Simulation summary

At the r2SCAN on HSE06 geometries level, Rh on Mg's site in MgO [Fm-3m] (charge 0, spin 1/2, about D4h symmetry) shows a net spin on all the Mg atoms of 0.01 electrons, a net spin on all the O atoms of 0.21 electrons and a net spin on all the Rh atoms of 0.78 electrons.
According to DD-PBE0 on HSE06 geometries, a Mg<sub>i</sub> center in diamond cubic silicon [Fd-3m] (q = +1, S = 1/2, approximately T<sub>d</sub> symmetry) (remark: probably depends on the cell's size; sensitive to the k-mesh) has a net spin on all the Mg atoms of 0.09 electrons and a net spin on all the Si atoms of 0.91 electrons.